With r2SCAN, we obtain for AuPd₆As (space group C2/m) an ε2^inter(0.5 eV) of 91, an ε2^inter(0.75 eV) of 52, an ε2^inter(1 eV) of 39, an ε2^inter(1.25 eV) of 32, an ε2^inter(1.5 eV) of 25 and an ε2^inter(2 eV) of 17.
Calculations on ErDyLi₂S₄ (space group P2/m) with r2SCAN yield an energy separation ΔE to the next valence band of 0.05 eV.
With r2SCAN, we obtain for Sn₁₃Co₄Ca₇ (space group P4/m) a Co–Sn nearest-neighbor distance of 2.50 angstrom, a distance between nearest tin atoms of 2.90 angstrom and a Ca–Sn nearest-neighbor distance of 3.17 angstrom.
Calculations on OsLi₃Br₈ (space group C222) with r2SCAN+rVV10 yield a hole mass along the a-axis of 0.87 m0, a c-axis hole mass mh,c of 6.6 m0 and a hole effective mass along the b axis of 42 m0.